Calculated properties

[r²SCAN+rVV10] wurtzite AlN with In on 12.5% of the cation sites and Y on 12.5% of the cation sites, stress-free, one quasi-random Al36In6Y6N48 cell, uniform polarization reversal through the layered hexagonal structure (remark: not checked against measurements): polarization reversal barrier = 254.6 meV per formula unit, ΔE between final and initial polarization states, E_final − E_initial, with dopants kept on their original sites = 1.1 meV per formula unit, ferroelectric polarization Ps along c, half of the total reversal 2P_s = 120.9 μC cm⁻²
[ωB97M-V//r²SCAN+rVV10] fluorinated β-Ga₂O₃(010) with 11.6 F/nm², ligand transfer F* + SiCl(CH3)3 → Cl* + SiF(CH3)3, which hands Cl to a top Ga atom (originally bonded to 3 F and 2 O), 1.37 nm² surface cell (remark: r2SCAN+rVV10 missed its lab check on barriers; a more strongly bound state lies off this path; the surface is metastable, as it has a lower form): largest cumulative energy rise from any state to a later one on the reaction and desorption pathway = 0.95 eV
[harmonic transition-state theory on r²SCAN+rVV10//rev-vdW-DF2] the reaction Cu(P(CH3)3)(acac)* → Cu(P(CH3)3)* + acac* on Al-terminated θ-CuAl2(001) precovered with 10.9 Al per nm², 1.83 nm² cell, acac: acetylacetonate (remark: the same calculation in rev-vdW-DF2 missed its lab check on clean surfaces' barriers; the saddle has no imaginary mode on a rigid slab; an earlier saddle may be higher): log₁₀ of the surface reaction probability per collision from the gas phase at 300 °C = 0.0
[r²SCAN ΔSCF on r²SCAN+rVV10 geometries] bare (110)-oriented tantalum surface, surface Ta atom (bonded to 10 Ta, and to C and O of the adsorbate; level with the adsorbate-free surface's top heavy atom; one of 4 alike) beside the adsorbed product of the step Ru(dmbd)(CO)3 → Ru(dmbd)(CO)2* + CO* (dmbd = 2,3-dimethylbutadiene), coverage 0.81 × 10¹⁴ cm⁻² (remark: its lab check passed, but had no case like this; the product may have lower forms): Ta 4f7/2 binding energy (referenced to the Fermi level, calibrated to one measured line) = 22.24 eV, Ta 4f7/2 binding energy shift relative to the substrate peak = 0.67 eV, initial-state component of the Ta 4f7/2 binding energy shift with respect to the substrate line = 0.72 eV, final-state contribution to the Ta 4f7/2 core-level shift relative to the substrate peak = -0.05 eV
[r²SCAN with HSE06 band edges + a polaron self-interaction correction] ScAl7N8 in Cm, Gd on Sc's site, an ordered alloy: zero-phonon transition energy for electron capture by the q = +1 defect = 4.46 eV, E_rel (e⁻ capture at q = +1) = 0.71 eV, average phonon energy ⟨ħω⟩ for electron trapping at a defect of charge +1 = 69 meV, lower limit on the Huang–Rhys factor for electron capture by a center of charge +1 = 10.3, classical barrier for nonradiative electron capture in the +1 charge state = 4.92 eV, emission linewidth at 300 K for electron capture by the +1 charge state = 0.56 eV
[DFT-r2SCAN] a-InGaO (In:Ga = 1:2), O atom (bonded to 3 Ga; 3.21 Å from the defect) at an O vacancy (charge +2; the missing O was bonded to 1 In and 2 Ga; nearest metals Ga at 2.4 Å, In at 2.5 Å, Ga at 2.5 Å, In at 3.1 Å and Ga at 3.6 Å) (remark: not checked against measurements; a learned potential made the glass; includes a lasting rearrangement of the glass; without the cell's charged background, about 0.2 eV higher per unit of positive charge; with the core hole its sign may differ): initial-state O 1s core-level binding energy shift relative to the O average in the defect-free film = -0.15 eV, change in the atom's initial-state O 1s binding energy on introducing the defect = 0.00 eV
[HSE06-D3(BJ)//r²SCAN+rVV10] silylated alpha-cristobalite SiO₂ (101) surface, 2.4 O-SiMe3 and 2.4 OH per square nanometer, etch step (*O)Si(CH3)3 + HF(g) + H2O(g) → *OH + H2O(g) + SiF(CH3)3(g) (HF breaking the last Si-O back bond, with H2O as the proton's relay), 1.63 nm² surface cell (remark: r2SCAN+rVV10 missed its lab check on barriers): activation energy Ea, referenced to the adsorbed state = 1.81 eV, transition-state energy relative to the separated reactants = 0.46 eV, ETS − E_products(ads) = 1.68 eV
[RPBE on r²SCAN geometries] Ti₂AlC in P6₃/mmc, Bi diffusion via vacancies, substituting for Al, as a complex with a vacant Al site (remark: the same calculation in r2SCAN missed its lab check): diffusion activation energy at constant vacancy concentration = 0.58 eV
[r²SCAN on HSE06 geometries] alpha-quartz GeO2 in P3121, Hf on Ge's site next to Hf on Ge's site, charge +1, spin 1/2, about C1 symmetry, nucleus: Ge with 4 O at 1.72 to 1.75 Å, 3.68 Å from the atom with the most spin (remark: a lower, rearranged state exists): spin density integrated over the atom's Voronoi cell = -0.001 electrons
[DFT-r2SCAN] wurtzite GaN in P6₃mc, Zn–Mg defect pair (ZnGa–MgGa), M_tot = 1 μ_B at q = -1, M_tot = 0 μ_B at q = -2 (remark: the pair isn't bound at some charges; such barriers missed their lab check, and real ones can be far lower): classical electron capture barrier at charge -1 from the configuration coordinate diagram = 0.97 eV, non-radiative electron-capture barrier by Marcus theory, starting from charge state -1 = 1.76 eV, Marcus-theory energy barrier to hole capture, initial charge -2 = 0.18 eV
[a mean-field microkinetic model on RPBE//rev-vdW-DF2 (worse than guessing on published processes)] thermal ALD of ruthenium on (101̄1)-oriented ruthenium by successive exposures to [Ru(η⁴-2,3-dimethylbutadiene)(CO)₃], O₂ and H₂, doses: 10 Pa for 2 s then 100 Pa for 10 s then 100 Pa for 10 s, with 5 s purges, dmbd: 2,3-dimethylbutadiene (remark: this model missed its lab check; the precursor already loosens a ligand as it lands; the model has no sink for the precursor's carbon, so any that stays limits growth; saturation is unsure, as dense layers rebuild the surface): lower bound of the atomic layer deposition temperature window, scanned over 50–400 °C = 75 °C
[DFT-r2SCAN] a-InGaZnO (In:Ga:Zn = 2:3:1), O atom (bonded to 3 In and 1 Zn; 3.41 Å from the defect) at an O vacancy with one H 2.0 Å away (charge -1; as H on metal; the missing O was bonded to 1 In and 2 Ga; the metals nearest to the vacant site are In at 1.5 Å, Ga at 2.0 Å, Ga at 2.6 Å, Zn at 3.3 Å and Ga at 3.4 Å) (remark: not checked against measurements; a learned potential made the glass; it may ionize in a larger cell; metals trap two of the electrons, and in HSE06 such forms are almost never as stable as charge +1; without the cell's charged background, about 0.2 eV higher per unit of positive charge; with the core hole its sign may differ): initial-state O 1s core-level binding energy shift relative to the O average in the defect-free film = 0.18 eV, change in the atom's initial-state O 1s binding energy on introducing the defect = -0.38 eV
[DFT-PBEsol] nickel at the symmetric [1̄11] tilt boundary Σ7 (321) of fcc rhodium, dopant on Rh site, 1.23 dopant atoms/nm² (remark: the functionals differ on the solute's moment): Ni solute magnetic moment = 0.00 μB
[CCSD(T)//ωB97X-D3(BJ)] the gas-phase dissociative ionization e⁻ + AsH2(NiPr2) → AsH(NiPr2) + H⁺ + 2 e⁻ (remark: not checked against measurements): thermochemical threshold at 0 K = 16.37 eV
[LAK with a full core hole on r²SCAN geometries] low-density a-InGaZnO₄ (ρ = 5.24 g/cm³), O atom (neighbours Ga at 2.05 Å (which has 5 O), In at 2.16 Å (5 O), In at 2.21 Å (4 O), In at 2.23 Å (5 O); 2.44 Å from the defect) at an O vacancy (charge 0; the missing O was bonded to 2 In and 1 Ga; nearest metals In at 2.4 Å, In at 2.5 Å, Ga at 3.1 Å, Ga at 3.4 Å and In at 3.5 Å), spectral broadening 1 eV, measured ZnO peak used as the energy calibration standard (remark: not checked against measurements; a learned potential made the glass): absolute height of the 1st of 3 peaks in the oxygen K-edge absorption spectrum = 1.07 Mb, O K-edge XAS peak cross-section (peak 2 of 3) = 0.86 Mb, σ_abs at the 3rd of 3 O K-edge peaks = 0.46 Mb
[DFT-PBEsol] Ca₅Sn₄O₁₃ in Cmc2₁ (remark: not checked against measurements): static dielectric constant (at 0 K) = 16.2